Calculated properties

Calculations on a neutral P vacancy in BaGeP2 (I-42d) (32-atom cell, from the pure elements) with SevenNet-0 (machine-learned potential) yield a formation energy of 0.50 eV.
Calculations on neutral Va_Na (site 2 of 2) in NaYO2 (C2/c, #15) (32-atom host supercell, chemical potentials taken from the elemental phases) with r2SCAN meta-GGA (remark: doubtful: it includes the strain energy of another functional's geometry) yield a formation energy of 4.37 eV.
With r2SCAN meta-GGA, we obtain for neutral Na_i in Cs2NaNbOF5 (I4mm, #107) (30-atom host supercell, chemical potentials taken from the elemental phases) a formation energy of 1.66 eV.
With r2SCAN meta-GGA, we obtain for a neutral Ta-on-Co antisite in Ti2Ta2Co (I4/mmm) (25-atom cell, from the pure elements) (remark: doubtful: it includes the strain energy of another functional's geometry) a formation energy of 1.64 eV.
With r2SCAN meta-GGA, we obtain for neutral Va_Cd (site 3 of 6) in Cd2SeTe (Pmm2, #25) (24-atom host supercell, chemical potentials taken from the elemental phases) (remark: doubtful: the cell, or its vacuum, may be too small for this result) a formation energy of 2.71 eV.
Calculations on neutral Ag_Pd in Mg4RhPd2Ag (R-3m, #166) (32-atom host supercell, chemical potentials taken from the elemental phases) with r2SCAN meta-GGA yield a formation energy of 1.10 eV.
Calculations on neutral F_i in Cd2Sn3ZnO6 (Cm, #8) (24-atom host supercell, chemical potentials taken from the elemental phases) with SevenNet-l3i5+D3(BJ) (machine-learned potential) yield a formation energy of -3.67 eV.
With DFT (PBEsol), we obtain for neutral Fe_Co in Fe3Co4Pt (I4/mmm, #139) (32-atom host supercell, chemical potentials taken from the elemental phases) a formation energy of 0.07 eV.